Calculated properties

| formula | system | functional | remark | Ga 1s binding energy shift in the initial-state approximation, relative to the Ga mean in the pristine film [eV] | defect-induced initial-state shift in the Ga 1s binding energy of the same atom [eV] |
|---|---|---|---|---|---|
| amorphous Ga-Zn oxide (Ga:Zn = 2:1) | Ga atom (bonded to 4 O; 2.34 Å from the defect) at an O vacancy (charge +2; the missing O was bonded to 2 Ga and 2 Zn; nearest metals Ga at 2.1 Å, Ga at 2.3 Å, Zn at 2.4 Å, Zn at 2.7 Å and Ga at 3.6 Å) | r2SCAN | not checked against measurements; a learned potential made the glass; without the cell's charged background, about 0.2 eV higher per unit of positive charge; with the core hole its sign may differ | 0.51 | 0.40 |
| amorphous indium gallium zinc oxide with an atomic ratio of In:Ga:Zn = 1:2:1 | Ga atom (bonded to 5 O; 3.37 Å from the defect) at an O vacancy (charge +2; the missing O was bonded to 2 Ga and 2 Zn; nearest metals Ga at 2.1 Å, Zn at 2.2 Å, Zn at 2.5 Å, Ga at 2.6 Å and Ga at 3.4 Å) | r2SCAN | not checked against measurements; a learned potential made the glass; without the cell's charged background, about 0.2 eV higher per unit of positive charge; with the core hole its sign may differ | 0.27 | 0.17 |
| amorphous In-Ga oxide (In:Ga = 1:2) | Ga atom (bonded to 4 O; to 5 O without the defect; 2.52 Å from the defect) at an O vacancy (charge +2; the missing O was bonded to 1 In and 2 Ga; nearest metals Ga at 2.4 Å, In at 2.5 Å, Ga at 2.5 Å, In at 3.1 Å and Ga at 3.6 Å) | r2SCAN | not checked against measurements; a learned potential made the glass; includes a lasting rearrangement of the glass; without the cell's charged background, about 0.2 eV higher per unit of positive charge; with the core hole its sign may differ | -0.10 | -0.04 |
| amorphous indium gallium zinc oxide with an atomic ratio of In:Ga:Zn = 4:1:1 | Ga atom (neighbours O at 1.91, 1.94, 2.01 and 2.08 Å; H at 1.55 Å; nearest metal In at 3.04 Å; 1.55 Å from the defect) at interstitial H (charge -1; as H on metal; nearest metals Ga at 1.6 Å, In at 2.8 Å, In at 3.1 Å, In at 3.3 Å and Ga at 3.3 Å) | r2SCAN | not checked against measurements; a learned potential made the glass; usually not the lowest form at this charge; without the cell's charged background, about 0.2 eV higher per unit of positive charge; with the core hole its sign may differ | -0.55 | -0.78 |
| amorphous gallium zinc oxide with an atomic Ga:Zn ratio of 1:1 | Ga atom (bonded to 4 O; 2.83 Å from the defect) at interstitial H (charge -1; as H on metal; nearest metals Zn at 1.6 Å, Zn at 2.2 Å, Zn at 2.4 Å, Zn at 2.8 Å and Ga at 2.8 Å) | r2SCAN | not checked against measurements; a learned potential made the glass; usually not the lowest form at this charge; includes a lasting rearrangement of the glass; without the cell's charged background, about 0.2 eV higher per unit of positive charge; with the core hole its sign may differ | -0.20 | -0.03 |
| amorphous Ga-Zn oxide (Ga:Zn = 1:2) | Ga atom (bonded to 4 O; 3.96 Å from the defect) at an O vacancy (charge 0; the missing O was bonded to 1 Ga and 2 Zn; nearest metals Ga at 1.5 Å, Zn at 1.5 Å, Zn at 2.1 Å, Ga at 3.2 Å and Zn at 3.4 Å) | r2SCAN | not checked against measurements; a learned potential made the glass; with the core hole its sign may differ | -0.21 | 0.02 |
| amorphous In-Ga-Zn oxide (In:Ga:Zn = 2:1:3) | Ga atom (neighbours O at 1.83, 1.93 and 1.93 Å; H at 1.59 Å; nearest metal Zn at 2.80 Å; 1.59 Å from the defect) at an O vacancy holding one H (charge -1; as H on metal; the missing O was bonded to 2 In and 1 Ga; nearest metals Ga at 2.0 Å, In at 2.4 Å, In at 2.4 Å, Zn at 3.1 Å and Ga at 3.1 Å) | r2SCAN | not checked against measurements; a learned potential made the glass; it may ionize in a larger cell; metals trap two of the electrons, and in HSE06 such forms are almost never as stable as charge +1; includes a lasting rearrangement of the glass; without the cell's charged background, about 0.2 eV higher per unit of positive charge; with the core hole its sign may differ | 0.01 | 0.13 |
| amorphous indium gallium zinc oxide with an atomic ratio of In:Ga:Zn = 5:1:3 | Ga atom (bonded to 4 O; 2.30 Å from the defect) at interstitial H (charge +1; as a hydroxyl; nearest metals Ga at 2.3 Å, In at 2.5 Å, Ga at 2.8 Å, In at 2.9 Å and Zn at 3.0 Å) | r2SCAN | not checked against measurements; a learned potential made the glass; includes a lasting rearrangement of the glass; without the cell's charged background, about 0.2 eV higher per unit of positive charge; with the core hole its sign may differ | 0.17 | 0.23 |
| amorphous gallium zinc oxide with an atomic Ga:Zn ratio of 5:1 | Ga atom (bonded to 3 O; to 4 O without the defect; 1.77 Å from the defect) at an O vacancy (charge 0; the missing O was bonded to 3 Ga; nearest metals Ga at 1.5 Å, Ga at 1.8 Å, Ga at 2.4 Å, Zn at 3.2 Å and Ga at 3.5 Å) | r2SCAN | not checked against measurements; a learned potential made the glass; with the core hole its sign may differ | 0.11 | 0.09 |
| amorphous indium gallium zinc oxide with an atomic ratio of In:Ga:Zn = 2:3:1 | Ga atom (bonded to 5 O; to 4 O without the defect; 2.72 Å from the defect) at interstitial H (charge +1; as a hydroxyl; nearest metals Ga at 2.4 Å, Ga at 2.7 Å, Ga at 2.7 Å, Ga at 3.4 Å and In at 3.5 Å) | r2SCAN | not checked against measurements; a learned potential made the glass; without the cell's charged background, about 0.2 eV higher per unit of positive charge; with the core hole its sign may differ | 0.34 | 0.23 |
| amorphous indium gallium oxide with an atomic In:Ga ratio of 1:5 | Ga atom (bonded to 5 O; 3.14 Å from the defect) at interstitial H (charge -1; as a hydroxyl; nearest metals Ga at 2.4 Å, Ga at 2.6 Å, Ga at 2.7 Å, Ga at 2.7 Å and Ga at 2.8 Å) | r2SCAN | not checked against measurements; a learned potential made the glass; metals trap two of the electrons, and in HSE06 such forms are almost never as stable as charge +1; without the cell's charged background, about 0.2 eV higher per unit of positive charge; with the core hole its sign may differ | -0.05 | 0.05 |
| amorphous indium gallium oxide with an atomic In:Ga ratio of 1:1 | Ga atom (bonded to 5 O; 3.75 Å from the defect) at interstitial H (charge +1; as a hydroxyl; nearest metals In at 2.5 Å, Ga at 2.5 Å, Ga at 2.7 Å, Ga at 3.1 Å and Ga at 3.1 Å) | r2SCAN | not checked against measurements; a learned potential made the glass; includes a lasting rearrangement of the glass; without the cell's charged background, about 0.2 eV higher per unit of positive charge; with the core hole its sign may differ | 0.06 | 0.14 |
| amorphous InGaZnO4 (cooled at 3 K/ps) | Ga atom (bonded to 4 O; 3.40 Å from the defect) at an O vacancy (charge +2; the missing O was bonded to 1 In and 1 Ga; nearest metals In at 2.3 Å, Zn at 2.9 Å, Ga at 3.1 Å, In at 3.2 Å and In at 3.3 Å) | r2SCAN | not checked against measurements; a learned potential made the glass; includes a lasting rearrangement of the glass; without the cell's charged background, about 0.2 eV higher per unit of positive charge; with the core hole its sign may differ | 0.02 | 0.03 |
| amorphous indium gallium zinc oxide with an atomic ratio of In:Ga:Zn = 1:3:6 | Ga atom (bonded to 5 O; 3.45 Å from the defect) at interstitial H (charge +1; as a hydroxyl; nearest metals Zn at 2.5 Å, Ga at 2.7 Å, In at 2.8 Å, Zn at 3.0 Å and Zn at 3.1 Å) | r2SCAN | not checked against measurements; a learned potential made the glass; without the cell's charged background, about 0.2 eV higher per unit of positive charge; with the core hole its sign may differ | -0.20 | 0.00 |
| amorphous gallium zinc oxide with an atomic Ga:Zn ratio of 1:5 | Ga atom (bonded to 4 O; 3.77 Å from the defect) at interstitial H (charge -1; as H on metal; nearest metals Zn at 1.5 Å, Zn at 2.0 Å, Zn at 2.7 Å, Zn at 2.8 Å and Zn at 3.0 Å) | r2SCAN | not checked against measurements; a learned potential made the glass; usually not the lowest form at this charge; without the cell's charged background, about 0.2 eV higher per unit of positive charge; with the core hole its sign may differ | 0.16 | 0.07 |
| amorphous Ga₂O₃ | Ga atom (bonded to 5 O; 2.43 Å from the defect) at interstitial H (charge -1; as a hydroxyl; nearest metals Ga at 2.4 Å, Ga at 2.5 Å, Ga at 2.7 Å, Ga at 2.9 Å and Ga at 3.2 Å) | r2SCAN | not checked against measurements; a learned potential made the glass; metals trap two of the electrons; includes a lasting rearrangement of the glass; without the cell's charged background, about 0.2 eV higher per unit of positive charge; with the core hole its sign may differ | -0.13 | 0.56 |